First-principles data

Ni₂PTe₂ [P6₃/mmc, #194], nanosheet, 2-layer; r2SCAN+D3(BJ); mean distance to the nearest neighbour: 2.423 Å; height between the outermost atoms: 13.94 Å; mean spacing of the layers: 8.690 Å
MoSeTe [P6₃mc, #186], nanosheet, 2-layer; rev-vdW-DF2; mean distance to the nearest neighbour: 2.610 Å; height between the outermost atoms: 10.27 Å; mean spacing of the layers: 6.772 Å
Cs2LiSb [Cmcm], (010) surface, 17.5 Å film; DFT-HSE06; mean distance to the nearest neighbour: 3.174 Å; distance between the film's outermost nuclei: 16.77 Å; shortest distance between two atoms: 2.567 Å
TaPt (001) surface [Cmcm, #63], 13.4 Å slab; DFT-r2SCAN; mean distance to the nearest neighbour: 2.700 Å; distance between the film's outermost nuclei: 11.53 Å; shortest distance between two atoms: 2.628 Å
Zr8Bi [I4/mmm], (001) surface, 6.3 Å film; DFT-r2SCAN; mean distance to the nearest neighbour: 3.079 Å; distance between the film's outermost nuclei: 4.562 Å; shortest distance between two atoms: 3.042 Å
Pd2SeS3 [P21], (100) surface, 11.5 Å film; DFT-r2SCAN; mean distance to the nearest neighbour: 2.209 Å; distance between the film's outermost nuclei: 10.36 Å; shortest distance between two atoms: 2.066 Å
LuLaO2 [R-3m], (11-20) surface, 6.7 Å film; DFT-r2SCAN; mean distance to the nearest neighbour: 2.288 Å; distance between the film's outermost nuclei: 5.400 Å; shortest distance between two atoms: 2.159 Å
Fe₂Zr₃Si₄ (010) surface [C2/m, #12], 7.8 Å slab; DFT-r2SCAN; mean distance to the nearest neighbour: 2.446 Å; distance between the film's outermost nuclei: 6.193 Å; shortest distance between two atoms: 2.276 Å